Computed values

GaIn2N5Sc2 [#160], under uniaxial strain of +3% in the [0001] direction by DFT (PBE) → theoretical energy gap 0.81 eV
CdTe2Zn [#8] by DFT (PBEsol) → theoretical energy gap 0.85 eV
AlC3SiTi5 [#160], lattice fixed to that of Hf5AlSiC3 by vdW-DF-C09 → theoretical energy gap 0.00 eV
h-BN [#194], at p = 4 GPa by GFN1-xTB (tight binding) → theoretical energy gap 2.60 eV; vs lab value: BN (hexagonal, P63/mmc) at ambient pressure: band gap = 6.4 eV (approximate)
tetragonal As2BaFe2, +2.4% (001) biaxial strain by WC → theoretical energy gap 0.00 eV; vs lab value: unstrained As2BaFe2 (phase not stated): band gap = 0 eV (a metal, no gap)
GeSb2Te4, freestanding sheet by HSE06 hybrid DFT → theoretical energy gap 0.58 eV
Li2O4W [#227], +2.4% equibiaxial strain in (001), other strain components zero by DFT (PBEsol) → theoretical energy gap 4.65 eV; vs lab value: unstrained Li2O4W (R-3): optical gap = 3.5 eV (indirect allowed Tauc fit, UV-Vis Kubelka-Munk Tauc plot)
PtS4Se2Sn2 [#156], at p = 3 GPa by PBE+D3(BJ) → theoretical energy gap 0.00 eV
wurtzite OZn by GW (G₀W₀@PBEsol) → theoretical energy gap 2.09 eV; vs lab value: band gap = 3.3 eV (hexagonal)
As3Ga2In3P2 [#160], at p = 1 GPa by DFT (PBEsol) → theoretical energy gap 0.00 eV
Ca2O6TiZr [#87] by HSE06 hybrid DFT → theoretical energy gap 4.52 eV
Al2AsGa2N3 [#156], under uniaxial strain of +2% in the [11-20] direction by PBEsol+D3 → theoretical energy gap 0.00 eV